First-principles data

crystal  symmetry  theory  D(E_F) [per eV per atom]
orthorhombic ZrFeAl4  Pmma  r²SCAN  0.34
CaSc4Pt5  P4/mmm  r²SCAN  0.48
tetragonal Ti4MnCo5  P4/mmm  r²SCAN  0.44
tetragonal La2AuGa10  I4/mmm  r²SCAN  0.25
triclinic CuAg2Zn4  P1  r²SCAN  0.24
orthorhombic Li3Pd2Sn  Fddd  r²SCAN  0.25
Sc6Ge2AsS3  C2/m  r²SCAN  0.20
triclinic Mg2Pd8Pt3  P-1  r²SCAN  1.23
orthorhombic YMg4Pt  Pmma  r²SCAN  0.47
Y4CO3  P2/c  r²SCAN  0.25
Y3Ir7B2  R-3m  r²SCAN  0.85
monoclinic MnPd3Au  C2/c  r²SCAN  0.37
orthorhombic Ta6V3Fe3C2  Imm2  r²SCAN  0.57
cubic Zr6SnTe  Pm-3  r²SCAN  1.13
tetragonal ZnAl8  I4/mmm  r²SCAN  0.32
orthorhombic La3NiPd3  Imm2  r²SCAN  0.69